Simulation summary

Within r2SCAN+rVV10, a bilayer of α-In2Se3 (fourfold side down) on α-In2Se3 (fourfold side up) in AcBbA AbBcA stacking (at -1% biaxial strain, sites lettered from the bottom, anions in capitals) (remark: not checked against measurements; a layer's own planes slip at some shifts, so it may keep its form only by symmetry) is found to have a stacking energy relative to AcBbA BcCaB of 86.19 meV per unit cell and a vertical separation between the closest atomic planes of neighboring layers of 3.904 Å.
Within HSE06-D3(BJ) on r2SCAN+rVV10 geometries, a bilayer of α-In2Se3-type Ga2S3 (fourfold side down) on α-In2Se3-type Ga2S3 (fourfold side up) midway between AcBbA BcCaB and AcBbA CaAbC stacking (sites lettered from the bottom, anions in capitals) (remark: not checked against measurements; sensitive to the layer spacing, which this method didn't relax) is found to have a stacking energy relative to AcBbA BcCaB of 20.15 meV per unit cell.